Calculated properties

We ran rev-vdW-DF2 on O-precovered Mo(110) (10.7 O per nm²) with adsorbed OOH (1.12 nm² cell) (remark: a bond is so stretched that an adsorbate may be little more than its pieces; a pose with a barely broken bond is lower; includes a transfer of charge that depends on the cell, and is probably overstated; an adsorbed state may be short-lived; the layer has a lower arrangement that the search missed) and found that its shortest bond from adsorbate O to surface Mo is 2.07 Å and its O-H bond length within the adsorbate is 0.98 Å.